crystal, space group, system, functional, remark, result
Cd3Te2Se, "Cc, monoclinic", -, r2SCAN+rVV10 and r2SCAN, -, longitudinal e_max 0.15 C m⁻²; effective d_33 along the optimum direction 3.7 pC/N; largest shear piezoelectric modulus d 6.5 pC/N; magnitude of d_h 0.1 pC/N; max. longitudinal piezo voltage constant g 39.7 mV m/N; maximum k_t² 0.3 %
ikunolite (Bi4S3), -, -, r2SCAN+rVV10, -, % change in a per 1% change in cell volume 0.03; % change in c per 1% change in cell volume 0.94
Sc5Te3, "P63/mcm, hexagonal", -, DFT-r2SCAN, -, average phonon frequency of the Sc atoms 178 cm⁻¹; average phonon frequency of the Te atoms 119 cm⁻¹
alpha-MgCl2, -, at a temperature of 300 K, r2SCAN+rVV10, -, phonon thermal conductivity along the a axis 10 W m⁻¹ K⁻¹; lattice thermal conductivity along [010] 10 W m⁻¹ K⁻¹; phonon thermal conductivity parallel to c 1.4 W m⁻¹ K⁻¹
L21 ScPd2Al, -, -, DFT-r2SCAN, -, TCR at room temperature 0.35 % per K; volume resistivity at 77 K 4.2 micro-ohm cm; electrical resistivity ρ at room temperature of a 8 nm wire oriented along the most favourable of the three axes 26 micro-ohm cm; electronic mean free path λ at room temperature weighted by contribution to the current 5.6 nm; Drude relaxation time at room temperature 7.0 fs; electronic heat conductivity λ_e at room temperature by the Wiedemann–Franz–Lorenz law 37 W m⁻¹ K⁻¹
Sc2Te3, C2/m, -, r2SCAN+rVV10, -, average phonon frequency of the Sc atoms 181 cm⁻¹; average phonon frequency of the Te atoms 102 cm⁻¹
ZnSiSb2, I-42d, -, r2SCAN+SOC, "The undoped crystal's own electrons and holes change the coefficient by 10 μV/K or more up to 10¹⁹ per cm³ at 900 K, and the second set's often at heavier doping and lower temperature too. Those values hang on the gap, and on giving electrons and holes the same relaxation time. r2SCAN usually makes a gap too narrow. HSE06 gives these bands a gap of 1.02 eV", Seebeck coefficient S_a of the undoped material at 600 K -87 μV K⁻¹; Seebeck coefficient S_a of the undoped material at 900 K -77 μV K⁻¹; Seebeck coefficient S_c of the undoped material at 600 K -112 μV K⁻¹; Seebeck coefficient S_c of the undoped material at 900 K -94 μV K⁻¹
Na2Ti3Cl8, "C2/m, monoclinic", -, r2SCAN+U and HSE06, -, wavenumber of the most intense infrared band 256 cm⁻¹; band strength A of the most intense IR absorption 389 km/mol; ΣI_IR 1668 km/mol; frequency of the highest polar LO mode 309 cm⁻¹
Sb2S3, "P21/c, monoclinic", conduction electrons, HSE06+SOC, -, Seebeck coefficient S at T = 900 K and doping concentration 1e+18 cm⁻³ -670 μV K⁻¹; Seebeck coefficient S at T = 900 K and doping concentration 1e+19 cm⁻³ -472 μV K⁻¹; Seebeck coefficient S at T = 900 K and doping concentration 1e+20 cm⁻³ -282 μV K⁻¹; Seebeck coefficient S at T = 900 K and doping concentration 1e+21 cm⁻³ -133 μV K⁻¹
AuCr2Se4, "Fd-3m, cubic", at a temperature of 600 K, DFT-r2SCAN, -, median mean free path (MFP) of heat-conducting phonons 34 nm; median v_g (heat carriers) 1.6 km/s; τ_median of heat-conducting phonons 18 ps
La2ScInO6, P21/c, holes, r2SCAN+SOC, -, Seebeck coefficient S at T = 900 K and doping concentration 1e+18 cm⁻³ 781 μV K⁻¹; Seebeck coefficient S at T = 900 K and doping concentration 1e+19 cm⁻³ 583 μV K⁻¹; Seebeck coefficient S at T = 900 K and doping concentration 1e+20 cm⁻³ 387 μV K⁻¹; Seebeck coefficient S at T = 900 K and doping concentration 1e+21 cm⁻³ 207 μV K⁻¹
CaGa, "Cmcm, orthorhombic", -, DFT-r2SCAN, -, ρ_a(300 K) 23 micro-ohm cm; ρ_b(300 K) 99 micro-ohm cm; electrical resistivity along the c axis at room temperature 62 micro-ohm cm